Simulation summary

Calculations on Ta₃LaO₉ [P2₁/m, #11] with r2SCAN meta-GGA (remark: has imaginary modes) yield an electronic permittivity of 4.87, a refractive index of 2.21, a birefringence of 0.146, a reflectance below the gap of 0.141, an electronic polarisability of 23.0 Å³ per formula unit and a highest polar longitudinal frequency of 939 cm-1.